## low-density amorphous InGaZnO$_{4}$ (5.53 g/cm³), O atom (bonded to 1 In and 2 Ga; to 1 In, 2 Ga and 1 Zn without the defect; 2.52 Å from the defect) at interstitial H (charge +1; as a hydroxyl; nearest metals In at 2.7 Å, In at 2.8 Å, In at 3.0 Å, Ga at 3.2 Å and Ga at 3.3 Å)
LAK on r2SCAN geometries results
remark: such values missed their lab check; a learned potential made the glass; includes a lasting rearrangement of the glass
¹⁷O quadrupolar coupling constant C_Q: 5.78 MHz

## Ga$_{2}$O$_{3}$ in the amorphous state, O atom (bonded to 3 Ga; 3.28 Å from the defect) at an O vacancy (charge 0; the missing O was bonded to 3 Ga; nearest metals Ga at 1.4 Å, Ga at 1.8 Å, Ga at 2.2 Å, Ga at 2.8 Å and Ga at 3.0 Å)
HSE06 on r2SCAN geometries results
remark: such values missed their lab check; a learned potential made the glass
¹⁷O quadrupolar coupling constant C_Q: 5.76 MHz